First-principles data

With rev-vdW-DF2, we obtain for the reaction Hf(N(CH3)2)2(NH3)(Cp)* → Hf(N(CH3)2)(NH3)(Cp)* + N(CH3)2* on Hf/N-terminated HfN(100) (remark: the barrier may be too low, as DFT didn't follow the whole path) a breaking Hf-N bond distance at the TS of 3.37 angstrom, a modulus of the imaginary harmonic frequency of the transition structure on a rigid slab of 49 1/cm, a q_ads(TS), net Bader charge of -0.78 e and a ZPE difference between transition state and initial state of -0.04 eV.